## Pb2FeNbO6 (lead iron niobium oxide) [P4/mmm, No. 123]
PBEsol results
ρ: 8.773 g/cc
mean nearest-neighbour (NN) spacing: 2.108 Å
unit-cell parameter a: 3.950 Å
mean distance d_avg of the 12 nearest atoms from the Pb site: 2.813 Å
lab value: PbNb0.5Fe0.5O3 (alloy, rhombohedral perovskite, R3m): density 8.47 g/cm³ (ceramic, 298 K, X-ray density, X-ray diffraction)